DFT results

| Crystal | Space group | System | lab value | Method | Result |
|---|---|---|---|---|---|
| SnTaSe2 | P-6m2, no. 187 | -2.25% uniaxial deformation along [1-100] | - | r2SCAN meta-GGA | unit cell dimension a 3.386 Å; unit-cell edge length c 9.259 Å; mass per unit volume 8.144 g cm⁻³; average nearest-neighbor distance 2.667 Å; shortest Ta nearest-neighbour distance 2.569 Å; largest Ta–ligand distance in the first coordination shell 2.589 Å |
| MoTa2N3 | R32, no. 155 | - | - | r2SCAN meta-GGA | unit cell dimension a 5.058 Å; unit-cell edge length c 8.567 Å; mass per unit volume 13.12 g cm⁻³; average nearest-neighbor distance 2.201 Å; shortest N nearest-neighbour distance 2.198 Å; largest N–ligand distance in the first coordination shell 2.218 Å |
| zinc-blende CdSe | F-43m, no. 216 | - | a = 6.06 Å (zincblende, 300 K), density = 5.67 g/cm³ (zincblende) | DFT (PBEsol) | unit cell dimension a 6.090 Å; mass per unit volume 5.628 g cm⁻³; average nearest-neighbor distance 2.637 Å; minimum distance from Cd to any other atom 2.637 Å |
| TaLiNaCsS4 | I-4, no. 82 | under 1 GPa | - | r2SCAN meta-GGA | unit cell dimension a 6.984 Å; unit-cell edge length c 8.803 Å; mass per unit volume 3.651 g cm⁻³; average nearest-neighbor distance 2.518 Å; shortest S nearest-neighbour distance 2.275 Å; largest S–ligand distance in the first coordination shell 2.533 Å |
| Ag2HPS4 | P1 | - | - | DFT (PBEsol) | unit cell dimension a 5.393 Å; cell parameter along the b axis 5.469 Å; unit-cell edge length c 6.282 Å; mass per unit volume 4.150 g cm⁻³; average nearest-neighbor distance 1.982 Å |
| GaInSe2 | R3m, no. 160 | - | - | r2SCAN+D3(BJ) | unit cell dimension a 3.883 Å; unit-cell edge length c 49.52 Å; mass per unit volume 5.277 g cm⁻³; average nearest-neighbor distance 2.539 Å |
| MgHfZnGa | Pmmm | - | - | r2SCAN meta-GGA | unit cell dimension a 3.891 Å; cell parameter along the b axis 4.146 Å; unit-cell edge length c 4.296 Å; mass per unit volume 8.097 g cm⁻³; average nearest-neighbor distance 2.843 Å; shortest Zn nearest-neighbour distance 2.843 Å |
| BeNa2GeSe3S | P1, no. 1 | biaxial ε∥ = +0.75%, (001) plane | - | r2SCAN meta-GGA | unit cell dimension a 6.364 Å; cell parameter along the b axis 6.349 Å; unit-cell edge length c 6.436 Å; mass per unit volume 3.501 g cm⁻³; average nearest-neighbor distance 2.350 Å; shortest Na nearest-neighbour distance 2.781 Å |
| BaF2 | P-62m, no. 189 | - | BaF2 (cubic, Fm-3m): density = 4.83 g/cm³ (298 K) | r2SCAN meta-GGA | unit cell dimension a 6.813 Å; unit-cell edge length c 3.975 Å; mass per unit volume 5.466 g cm⁻³; average nearest-neighbor distance 2.664 Å |
| In5NP3As | Imm2, no. 44 | -1% uniaxial deformation along [100] | - | r2SCAN meta-GGA | unit cell dimension a 4.095 Å; cell parameter along the b axis 4.054 Å; unit-cell edge length c 28.61 Å; mass per unit volume 5.285 g cm⁻³; average nearest-neighbor distance 2.462 Å; shortest N nearest-neighbour distance 2.272 Å |
| Zn3SSeTe | Cm | - | - | r2SCAN meta-GGA | unit cell dimension a 13.42 Å; cell parameter along the b axis 4.053 Å; unit-cell edge length c 5.703 Å; mass per unit volume 5.141 g cm⁻³; average nearest-neighbor distance 2.411 Å; average distance between Zn and its 4 nearest neighbours 2.482 Å |
| Ga3B2As5 | R3m | - | - | r2SCAN meta-GGA | unit cell dimension a 3.764 Å; unit-cell edge length c 46.57 Å; mass per unit volume 5.278 g cm⁻³; average nearest-neighbor distance 2.237 Å |
| NiV | P4/nmm, no. 129 | - | - | r2SCAN meta-GGA | unit cell dimension a 2.944 Å; unit-cell edge length c 5.444 Å; mass per unit volume 7.715 g cm⁻³; average nearest-neighbor distance 2.423 Å; average distance between V and its 14 nearest neighbours 2.668 Å |
| Al3Ga2P2Sb3 | R3m, no. 160 | under 1.5 GPa | - | HSE06 hybrid DFT | unit cell dimension a 4.120 Å; unit-cell edge length c 50.81 Å; mass per unit volume 4.320 g cm⁻³; average nearest-neighbor distance 2.469 Å; shortest P nearest-neighbour distance 2.361 Å; largest P–ligand distance in the first coordination shell 2.468 Å |
| CdMgS2 | I-42d, no. 122 | - | - | r2SCAN meta-GGA | unit cell dimension a 5.763 Å; unit-cell edge length c 11.54 Å; mass per unit volume 3.480 g cm⁻³; average nearest-neighbor distance 2.473 Å |
| LuYPAsO8 | I-4m2, no. 119 | - | - | r2SCAN meta-GGA | unit cell dimension a 6.932 Å; unit-cell edge length c 6.131 Å; mass per unit volume 5.611 g cm⁻³; average nearest-neighbor distance 1.724 Å |